Compound, Symmetry, Case, Functional, Remark, Result, experiment
K2SiBrI5, "I4mm, #107", -, r²SCAN, without LO-TO splitting, highest-frequency Γ mode without LO–TO splitting 317 1/cm, -
InSbSeTe2, -, 2D slab, PBE, doubtful, VBM depth below vacuum 5.4 eV, -
Au2SiP2, "Cmcm, #63", at 4.5 GPa, r2SCAN+SOC, -, mean density of states in a window of roughly ±0.2 eV centred on EF 0.311 states/eV per atom, -
InSc2AlN4, P-4m2, +0.75% biaxial strain in the (001) plane, AM05, -, calculated band gap 1.7 eV, -
W2TeO9, "Cmmm, #65", -, LDA, doubtful, conduction-band effective mass 0.24 m_e, -
inverse Heusler AlCoMn2, -, +0.8% biaxial strain in the (001) plane, PBE0, doubtful, total magnetic moment per atom 0.5 μ_B/atom, "unstrained AlCoMn2 (inverse Heusler, F-43m): saturation moment per atom = 0.5 μB"
MoW3Se4Te3S, "Pm, #6", -, LDA, -, calculated band gap 0.6 eV, -
ordered In0.25Al0.75N, "P3m1, #156", -1% biaxial strain in the (0001) plane, PBE, -, strain energy 2.709 meV/atom; avg. in-plane stress (+ = tension) -3.693 GPa, -